DFT results

At the HSE06+BSE level, CsK3Cl4 in Cmmm (+1.5% biaxial strain in the (010) plane) shows a binding energy of the lowest Q = 0 exciton of 1.151 eV, a lowest bright exciton energy of 4.970 eV and a refractive index n at 589 nm with electron-hole interaction of 1.694.
At the HSE06+BSE level, monoclinic C₂O₂Rb in C2/m (using the CsC₂O₂ cell parameters) shows a binding energy of the lowest Q = 0 exciton of 3.232 eV.